| formula | space group | theory | result |
|---|---|---|---|
| Tl4PbU3O12 | Im-3m | DFT-r2SCAN | mean Bader effective charge QB of Tl 0.78 e; mean Bader effective charge QB of Pb 1.50 e; mean Bader effective charge QB of U 2.98 e; mean Bader effective charge QB of O -1.13 e |
| Mn2FeC | P21/c | DFT-r2SCAN | mean Bader effective charge QB of Mn 0.62 e; mean Bader effective charge QB of Fe 0.24 e; mean Bader effective charge QB of C -1.48 e |
| NaBa2Ag2 | P4/mbm | DFT-r2SCAN | mean Bader effective charge QB of Na 0.41 e; mean Bader effective charge QB of Ba 1.09 e; mean Bader effective charge QB of Ag -1.30 e |
| RaSr2In6O12 | P-6 | DFT-r2SCAN | mean Bader effective charge QB of Ra 1.59 e; mean Bader effective charge QB of Sr 1.58 e; mean Bader effective charge QB of In 1.90 e; mean Bader effective charge QB of O -1.35 e |